| Formula | Symmetry | Case | Theory | Volume [Å³ per atom] |
|---|---|---|---|---|
| Sr2ZrTiO6 | C2/m | -0.8% biaxial strain in the (001) plane | rMS-RPBEl | 13.2 |